First-principles data

compound  symmetry  system  method  volume per atom [Å³/atom]
VNi  P21/m  +1.6% uniaxial strain along [010]  MEAM (force field)  12.5
AlSi$_2$HS  P3m1  -  rev-vdW-DF2  19.4